First-principles data

Compound & Symmetry & System & Theory & Remark & top zone-centre optical mode [cm^-1] \\
\hline
H4FeO2Br2 & C2/m & - & LDA+U & without LO-TO splitting & 3220 \\
SnGe3C2 & P3m1 & biaxially strained by +0.8% in the (0001) plane & r2SCAN meta-GGA & without LO-TO splitting & 656 \\
Sr2CuInO3S & P4/nmm & - & r²SCAN+D3(BJ)-ATM & without LO-TO splitting & 666 \\
Y2Se3 & R-3c & - & SOGGA & without LO-TO splitting & 202 \\